Simulation summary

Within DFT-r2SCAN, MoMnAs (space group P42/mmc) is found to have a density of states within about 0.4 eV of the Fermi energy of 0.418 states/eV per atom and an energy relative to the F-43m ordering of 204.5 meV/atom.
Ta2RuAl3 (space group P6_3/mmc) was studied in DFT-HSE06, where its density of states within about 0.4 eV of the Fermi energy equals 0.468 states/eV per atom.
Ga4Al3N4As3 (space group Imm2) was studied in DFT-PBEsol, where its density of states within about 0.4 eV of the Fermi energy equals 0.095 states/eV per atom, its modulus of rigidity (Hill average) equals 58.37 GPa, its polycrystalline Young's modulus (Hill) equals 150.8 GPa, its Poisson's ratio (Voigt–Reuss–Hill average) equals 0.292, its empirically predicted hardness HV equals 8.814 GPa and its longitudinal sound velocity vl (polycrystalline) equals 6.267 km s⁻¹.
Nb2W2S7Se (space group P3m1) (+3.6% shear strain between [1-100] and [0001]) was studied in DFT (LDA), where its density of states within about 0.4 eV of the Fermi energy equals 0.378 states/eV per atom.
Within r²SCAN-L, Sr4MgZn3 (space group I4/mmm) is found to have a density of states within about 0.4 eV of the Fermi energy of 0.790 states/eV per atom.
Sn3SSe3Te2 (space group P3m1) (P3m1 ordered phase, 12% dissimilar pairs) was studied in HSE06+D3(BJ), where its density of states within about 0.4 eV of the Fermi energy equals 0.143 states/eV per atom.
SrCa3Ir2Ag2N2 (space group Fmmm) was studied in DFT-HSE06, where its density of states within about 0.4 eV of the Fermi energy equals 0.331 states/eV per atom.
CaLaLiIn (space group F-43m) was studied in DFT-PBEsol, where its density of states within about 0.4 eV of the Fermi energy equals 0.723 states/eV per atom.
Within rev-vdW-DF2, HfZrSe2Te2 (space group P-3m1) (biaxial ε∥ = +0.5%, (0001) plane) is found to have a density of states within about 0.4 eV of the Fermi energy of 0.267 states/eV per atom, a strain energy Es of 0.448 meV/atom and a ⟨σ∥⟩ (tension positive) of 0.510 GPa.
CuPdAu2In (space group P3m1) was studied in DFT-r2SCAN, where its density of states within about 0.4 eV of the Fermi energy equals 0.344 states/eV per atom.
Within DFT-PBEsol, WMoC (space group Pca2_1) (uniaxial [001] strain of -1.6%) is found to have a density of states within about 0.4 eV of the Fermi energy of 0.526 states/eV per atom, a strain energy Es of 4.277 meV/atom and a σ (uniaxial, tension positive) of -6.640 GPa.
Within DFT-PBEsol, NbPt3 (space group P21/m) (-3.6% biaxial strain in the (010) plane) is found to have a density of states within about 0.4 eV of the Fermi energy of 0.526 states/eV per atom, a strain energy Es of 64.98 meV/atom and a ⟨σ∥⟩ (tension positive) of -18.15 GPa.
Mo6W5Ru (space group Immm) was studied in MGGAC, where its density of states within about 0.4 eV of the Fermi energy equals 0.730 states/eV per atom.
Within WC, Zr8C4O (space group P-4m2) (biaxial ε∥ = +0.5%, (001) plane) is found to have a density of states within about 0.4 eV of the Fermi energy of 0.547 states/eV per atom.
Sr2TiRuO6 (space group I4/mmm) was studied in DFT-HSE06, where its density of states within about 0.4 eV of the Fermi energy equals 0.177 states/eV per atom, its spin polarization near EF equals -100 % and its maximum local spin moment equals 1.302 Bohr magnetons.
Nb2SSeTe2 (space group P3m1) (biaxial ε∥ = +0.5%, (0001) plane) was studied in HISS+SOC, where its density of states within about 0.4 eV of the Fermi energy equals 0.465 states/eV per atom.